crystal, space group, system, theory, remark, result, observed
Sc2Co12P7, P-6, "neutral Co-on-Sc antisite (12-fold site), 42-atom cell", PBEsol, doubtful, net spin moment of the cell 5.689 μB; largest spin moment on one atom 1.465 μB, -
Au2CuAg5, I4/mmm, -, r²SCAN+SOC, doubtful: it includes the strain energy of another functional's geometry, energy of mixing from AuCu3 and AuAg3 in the Pm-3m structure 42.82 meV/atom, -
stannite Cu2HgGeTe4, I-42m, "(100) surface, 12.3 Å film", r2SCAN, -, surface energy 0.5 J/m², -
Pd4Au3Al, I4/mmm, "neutral antisite aluminum on the gold sublattice (next to 4 Al and 8 Pd), 32-atom supercell, referenced to the pure elements", r²SCAN+SOC, doubtful: it includes the strain energy of another functional's geometry, formation energy -2.1 eV, -
Hf2VS4Te2, -, "neutral antisite vanadium on the tellurium sublattice in a sheet, 27-atom supercell, referenced to the pure elements", PBEsol, -, formation energy 3.7 eV, -
(100)-oriented CsCuS surface, Cmcm, 10.5 Å thick film, optPBE-vdW, -, ionization potential 2.4 eV, -
YbPtSb, F-43m, "neutral Yb interstitial, 24-atom cell", r2SCAN, -, largest shift of a host atom 0.159 Å, -
Zr2Ti3NbN6, Pm, "neutral titanium vacancy (site 3 of 3), 24-atom supercell", MVS, -, density of states within about 0.4 eV of the Fermi level 0.338 states/eV per atom, -
spinel CdIn2O4, Fd-3m, "Co substituting for In, 25% Co", HSE06, -, calculated widest gap near the Fermi level 2.775 eV; calculated gap between filled and empty levels 2.775 eV, -
blossite (copper divanadate), -, "(010) surface, 10.2 Å thick film", WC, not the ground state, largest spin moment on one atom 0.499 μB, -
LaAgO, P4/nmm, "(100) surface, 10.0 Å film", MACE-MPA-0 (machine-learned potential), -, surface energy 0.7 J/m², -
VPt2Se4Te2, C2/m, "S substituting for Te, 1 in 6", optB88-vdW, doubtful: it includes the strain energy of another functional's geometry, substitution energy -1.1 eV, -
(001)-oriented fcc ruthenium monohydride surface, -, 11.9 Å thick film, HSE06, -, work function 5.5 eV, -
Mg3MnN3, Cmcm, "neutral manganese vacancy, 28-atom supercell", BEEF-vdW, -, net spin moment of the cell 1 μB; largest spin moment on one atom 0.911 μB, -
Cu2Al2S3Se, C2, "aluminum-site lead, site fraction 1/8", PBEsol, -, substitution energy 2.7 eV, -
Co3AuN, Pm-3m, "neutral cobalt vacancy, 35-atom supercell", r2SCAN, -, mean outward shift of the defect site's first shell of neighbours 0.030 Å; largest shift of a host atom 0.053 Å, -
(100)-oriented ZnIn2GeN4 surface, I-42m, 9.5 Å thick film, LDA, -, work function 5.9 eV, -
Mg2Y, I4_1/amd, -, HSE06, -, calculated band gap 0.0 eV, -
(110)-oriented zinc monoxide surface, I4cm, 4.5 Å thick film, LDA, -, electron affinity 4.8 eV, ZnO (P63mc): electron affinity 4.2 eV (approximate)
MgTi3Co4, R-3m, "neutral antisite magnesium on the cobalt sublattice (next to 6 Co, 3 Mg and 5 Ti), 32-atom supercell, referenced to the pure elements", r2SCAN, doubtful: it includes the strain energy of another functional's geometry, formation energy 2.4 eV, -
Ag5Cu3, P4/mmm, "silver-site lithium (site 2 of 3), site fraction 1/20", r2SCAN, -, density of states within about 0.4 eV of the Fermi level 0.283 states/eV per atom, -
AlGeP, P3m1, "germanium-site lead (next to 1 Al and 3 Ge), site fraction 1/8", PET-OMAD-S (machine-learned potential), -, substitution energy 1.1 eV, -
Ba2Pd4AuSn3, P-4m2, "tin-site silicon (5-fold site), Si doping level: 16.7%", HSE06, -, density of states within about 0.4 eV of the Fermi level 0.403 states/eV per atom, -
(100)-oriented NbW surface, P4/nmm, 11.3 Å thick film, HSE06, doubtful: it includes the strain energy of another functional's geometry, surface energy 3.0 J/m², -
LaZrTe3, C2/m, "zirconium-site tungsten, site fraction 1/6", r2SCAN, -, substitution energy 3.2 eV, -
orthorhombic strontium molybdenum trioxide, -, -, LDA, -, calculated band gap 0.0 eV, -
Tl4InBr5, I4/m, -, vdW-DF2, -, calculated smallest direct gap 1.963 eV, -
cubic gallium mononitride, -, -, HSE06, -, onset of strong absorption (10 per μm) 4.694 eV; reflectance at 589 nm 14.32 %; refractive index at 589 nm 2.218; extinction coefficient at 589 nm 0.000; refractive index at 193 nm 2.642; extinction coefficient at 193 nm 0.386, "refractive index 2.5 (zincblende, at 413 nm)"
Nb2CrW2, C2/m, -, PBEsol, -, volume 16 Å³ per atom, -
niobium tetratelluride, C2/c, -, HSE06, -, calculated gap between filled and empty levels 0.000 eV, -
Si2SSe3, Cm, -, PBEsol+D3(BJ), doubtful: it includes the strain energy of another functional's geometry, formation energy -0.4 eV per atom, -
LaBiO4, -, "(001)-oriented slab, about 10 Å thick, orientation given in the ordered crystal's axes, with selenium in place of the outermost oxygen", HISS, -, calculated smallest direct gap 1.328 eV, -